Calculated properties

Crystal; Space group; Theory; Orbital-resolved DOS at E_F for Sr 4d (eV⁻¹ per Sr atom); Orbital-resolved DOS at E_F for Ag 4d (eV⁻¹ per Ag atom); Orbital-resolved DOS at E_F for Au 5d (eV⁻¹ per Au atom)
Sr-Ag-Au compound Sr₃Ag₂Au; Cmmm; r²SCAN; 1.00; 0.034; 0.050